Computed values

HSE06 predicts that BeRbSb (P6₃/mmc) has a calculated band-gap energy of 1.23 eV.
MVS predicts that C49 zirconium disilicide (+1.5% uniaxial strain along [100]) (remark: doubtful: the k-mesh, or the interpolation on it, may be too coarse) has a near-Fermi-level density of states (DOS, window half-width ≈ 0.2 eV) of 0.232 states/eV per atom.
rVV10 predicts that C₄H₆Se (C2/c) has a volume per atom of 10.8 A^3/atom.
TPSS predicts that RbCuMnTe2 (I-4m2) (remark: doubtful: it includes the strain energy of another functional's geometry) has a ΔE_f of -0.45 eV per atom.
HSE06 predicts that ZnLuF₅ (C2/c) has a calculated band-gap energy of 7.39 eV.
r²SCAN+rVV10 gives NbZr₂HfTe₈ (C2/m) a ΔE_f of -0.88 eV per atom.
MACE-MPA-0 (machine-learned potential) gives Ti4IrAl5 (P4/mmm) a volume per atom of 15.7 A^3/atom.
r2SCAN gives VAg3 (P63/mmc) a net spin moment of 0.00 μB per atom.